Computed values

With r²SCAN with a full core hole, we obtain for an O atom (neighbours Ga at 1.96 Å (which has 5 O), Zn at 2.00 Å (4 O), In at 2.03 Å (5 O)) in low-density a-InGaZnO4 model with ρ = 5.24 g·cm⁻³ (pristine, quenched model 2, 1 eV broadening, energies calibrated against the measured ZnO peak) (remark: such values missed their lab check; a learned potential made the glass) an O K-edge absorption onset at a cross section of 0.25 Mb of 530.65 eV, a center of mass of the O K-edge XAS spectrum between 528 and 548 eV of 538.69 eV, an O K-edge XAS peak position (1st of 3 peaks) of 534.3 eV, an O K-edge absorption peak energy (2nd of 3 peaks) of 538.7 eV and an O K-edge XANES peak position (peak 3 of 3) of 540.2 eV.